formula, system, method, remark, result
clean TiN(100), "reaction [C4H9S]* + LaCp3 → C5H5* + [C4H9S]La(C5H5)2 (LaCp3 = tris(cyclopentadienyl)lanthanum) at a full inhibitor layer of butanethiol (bound by BuSH → C4H9S* + ½ H2; 5.6 per nm²), less one molecule per cell,, 1.78 nm² surface unit cell, gas-phase pressure of 10 Pa", transition-state theory on optB88-vdW//r2SCAN+rVV10, "not checked against measurements; from a constrained structure, not a true saddle; the reference layer relaxed to a lower form; the top may be a constrained point on the way into the layer; with estimated vibrations", "activation energy for reaction out of the adsorbed state from the Arrhenius equation at 250 °C 2.00 eV; log10 of the first-order rate constant for reaction of the adsorbed species, in s⁻¹, at 250 °C -6.2; log10 of the reactive uptake coefficient at 250 °C -13.4"
amorphous SiO2 with 4.1×10¹⁴ OH/cm², "reaction O-H* + MoO2Cl2 → O-MoO2Cl* + HCl at a full inhibitor layer of (dimethylamino)dimethyl(octyl)silane (bound by SiMe2(nOct)(NMe2) + H* → SiC10H23* + C2H7N; 2.8 per nm²), less one molecule per cell,, 1.45 nm² surface unit cell, gas-phase pressure of 10 Pa", transition-state theory on HSE06-D3(BJ)//r2SCAN+rVV10, not checked against measurements; one patch of a glass that a learned potential made; the reference layer relaxed to a lower form; the slab has a lower form; with estimated vibrations, "activation energy for reaction out of the adsorbed state from the Arrhenius equation at 400 °C 0.99 eV; log10 of the first-order rate constant for reaction of the adsorbed species, in s⁻¹, at 400 °C 5.8; lg(k_rev/s⁻¹), T = 400 °C 12.0; log10 of the reactive uptake coefficient at 400 °C -6.8"
amorphous HfO2 with 6.7×10¹⁴ OH/cm², "reaction O-H* + Hf(OiPr)4 → O-Hf(OiPr)3* + iPrOH (Hf(OiPr)4 = tetraisopropoxohafnium), 2.39 nm² surface unit cell", r2SCAN+rVV10, one patch of a glass that a learned potential made, q_Bader of the reacting H atom at the transition state 0.63 e; q_Bader of the reacting Hf atom at the transition state 2.72 e
clean (110) facet of W, "reaction [C6H5N]H* + Mo(NMe2)4 → [C6H5N]Mo(NMe2)3* + HNMe2 (Mo(NMe2)4 = tetrakis(dimethylamido)molybdenum) at a full inhibitor layer of aniline (bound by aniline → C6H6N* + ½ H2; 2.7 per nm²), 1.48 nm² surface unit cell", r2SCAN+rVV10, not checked against measurements, transition-state energy relative to the separated reactants 0.53 eV; barrier height measured from the adsorbed state 1.35 eV; energy change of reaction from isolated reactants to adsorbed products -0.98 eV; energy of the separated products relative to the separated reactants -0.56 eV
clean (0001) facet of Ru, "reaction [C2H3O2]* + HfCp2Me2 → Me* + [C2H3O2]Hf(C5H5)2Me* (HfCp2Me2 = bis(cyclopentadienyl)dimethylhafnium) at a full inhibitor layer of acetic acid (bound by AcOH → C2H3O2* + ½ H2; 7.6 per nm²), less one molecule per cell,, 1.57 nm² surface unit cell, gas-phase pressure of 10 Pa", transition-state theory on optB88-vdW//r2SCAN+rVV10, "not checked against measurements; a product has no bond to the surface, and might desorb; an unconfirmed saddle; with estimated vibrations", "lg(k_rev/s⁻¹), T = 250 °C -12.4"